Calculated properties

compound; symmetry; system; method; result
TiVO4; Cmmm; (010) surface, 13.2 Å film; GGA-PBEsol; "density of states within about 0.2 eV of the Fermi level 0.382 states/eV per atom; spin polarisation near the Fermi level 99.94 %; largest spin moment on one atom 1.058 μB"
Pt2Rh; P-3m1; (0001) surface, 20.4 Å film; PET-OMat-S (machine-learned potential); surface energy 1.32 J/m²